ClH$_2$Sm (R$\bar{3}$m)
functional: r2SCAN
ρ$_{calc}$: 5.42 g/cm³
energy above the lowest-energy combination of other phases: 152 meV atom⁻¹

CsRhS$_2$ (R$\bar{3}$m)
functional: r2SCAN
ε(0): 12.0

Ca2AsBr (R-3m)
functional: r2SCAN
enthalpy of formation: -1.80 eV/atom

BC$_5$Ca (C2)
functional: r2SCAN
ρ$_{calc}$: 2.44 g/cm³
energy above the lowest-energy combination of other phases: -9 meV atom⁻¹
E$_{coh}$: 6.84 eV/atom
electronic density of states at the Fermi level N(E$_F$): 0.19 per eV per atom

As$_2$MgO$_{10}$Ti$_2$ (P2$_1$/c)
functional: r2SCAN with independent particles and HSE06's gap, where absorption reaches 1 per μm
remark: by direct transitions alone, 0.12 eV above the indirect gap
optical absorption edge taken at α = 1 μm⁻¹: 5.29 eV

CdNaO$_4$V (Cmcm)
functional: r2SCAN
ρ$_{calc}$: 4.44 g/cm³
energy above the lowest-energy combination of other phases: -35 meV atom⁻¹
E$_{coh}$: 4.80 eV/atom

Br$_3$HS$_3$Zr$_2$ (Cm)
functional: r2SCAN+rVV10
ρ$_{calc}$: 3.78 g/cm³
energy above the lowest-energy combination of other phases: 44 meV atom⁻¹
E$_{coh}$: 4.50 eV/atom

SY$_2$ (P4/nmm)
functional: r2SCAN
ρ$_{calc}$: 4.51 g/cm³
E$_{coh}$: 5.23 eV/atom